First-principles data

PW91 run on CoWP (cobalt tungsten phosphide) (Pnma), under uniaxial strain of +2% in the [010] direction finished: V/N = 12 Å³/atom
PBE+U run on V₂Ru₂O₇ (vanadium ruthenium oxide) (Fd-3m) finished: net magnetic moment μ = 0.7 Bohr magnetons per atom
DFT (r2SCAN) run on SnGeSi₂O₈ (P1), (001) biaxial strain, ε∥ = +3%, ε⊥ = 0 finished: ΔE vs. the undeformed cell = 8.186 meV atom⁻¹, mean in-plane stress σ∥ (positive = tensile) = 3.108 GPa
DFT (PBEsol) run on zirconium germanate (Cmmm) finished: calculated minimum direct band gap = 1.018 eV
DFT (PBEsol) run on indium monoselenide (I4/mcm) finished: lowest Γ-point phonon frequency excluding acoustic modes (imaginary reported as negative) = -43.58 cm⁻¹
DFT (r2SCAN) run on InSc₅N₆ (indium scandium nitride) (P-6m2) finished: V/N = 14 Å³/atom
HSE06@PBE run on Te₂MoO₉ (P-3m1), under 5 GPa pressure finished: calculated energy gap = 2.0 eV
LAK run on Pb3CdSe4 (R-3m) finished: calculated minimum direct band gap = 1.103 eV
DFT (r2SCAN) run on VWSi₄ (vanadium tungsten silicide) (Cmmm), under uniaxial strain of +0.5% in the [100] direction finished: largest V–ligand distance in the first coordination shell = 2.606 Å, average transverse strain = -0.056 %
DFT (r2SCAN) run on HfZrN₂ (hafnium zirconium nitride) (P-6m2), (10-10) biaxial strain, ε∥ = +2.25%, ε⊥ = 0 finished: calculated energy gap = 0.0 eV
DFT (PBE) run on Ba₂ZrTiO₆ (barium zirconium titanium oxide) (Fm-3m), under uniaxial strain of -1.5% in the [111] direction finished: ΔE vs. the undeformed cell = 2.463 meV atom⁻¹, uniaxial stress (tension positive) = -3.743 GPa
PET-OMAD-S (machine-learned potential) run on W₃ZrO₈ (tungsten zirconium oxide) (P2/m) finished: lowest Γ-point phonon frequency excluding acoustic modes (imaginary reported as negative) = 82.80 cm⁻¹
MACE-MPA-0 (machine-learned potential) run on Ba3HfTi2O9 (P4mm) finished: lowest Γ-point phonon frequency excluding acoustic modes (imaginary reported as negative) = -268.2 cm⁻¹
PBE+U run on Gd-Co-In compound Gd₉Co₇In₁₄ (Fm-3m) finished: V/N = 23 Å³/atom
DFT (PBE) run on Al2NP (P3m1) (remark: without LO-TO splitting) finished: maximum zone-center phonon frequency (no LO-TO splitting) = 632 cm⁻¹
DFT (PBE) run on YNbO4 (P-4m2) finished: directionally averaged hole effective mass (harmonic mean) = 1.461 m0
GW (G0W0@PBE) run on In₂GaP₃ (indium gallium phosphide) (I-4m2), (001) biaxial strain, ε∥ = -3%, ε⊥ = 0 finished: calculated energy gap = 1.8 eV
PET-OMAD-S (machine-learned potential) run on VPdGe (P4/nmm) finished: single-crystal elastic constant C11 = 197.2 GPa, single-crystal elastic constant C12 = 187.7 GPa, single-crystal elastic constant C13 = 107.3 GPa, single-crystal elastic constant C33 = 317.8 GPa, single-crystal elastic constant C44 = -37.15 GPa
PBE+U run on Ca₂MgV₂O₇ (calcium magnesium vanadium oxide) (Cmc2₁) finished: formation enthalpy = -2.9 eV per atom
AM05 run on PtAgSnSb (platinum silver tin antimonide) (Pmn2₁) (remark: doubtful: it includes the strain energy of another functional's geometry) finished: formation enthalpy = -0.2 eV per atom
PBE+U run on Zn₂Cr₂Ta₂O₉ (zinc chromium tantalum oxide) (C2) finished: highest spin magnetic moment among all atomic sites = 3.730 μ_B
DFT (PBEsol) run on Hf₂N₂FBr, sheet finished: calculated minimum direct band gap = 2.460 eV
PBE+D3(BJ) run on Mo₂Se₃Te (P3m1), under uniaxial strain of -0.75% in the [0001] direction (remark: doubtful) finished: static k value = 17
HSE06@PBE run on layered hexagonal aluminum nitride (P6₃/mmc), (10-10) in-plane biaxial strain of +0.75% finished: calculated energy gap = 4.4 eV; vs experiment: unstrained AlN (phase not stated): band gap = 6.28 eV (5 K, direct, optical absorption)